r²SCAN run on PdMnGe (P-62m) finished: lattice mismatch strain on Si(111) (best symmetry-preserving match) = 0.8 %, smallest commensurate supercell area on Si(111) with at most 2% strain = 39 Å², misfit strain for the best simple symmetry-preserving match to Si(111) = 0.8 %, lattice mismatch strain with Si(111) at the best simple match = 0.8 %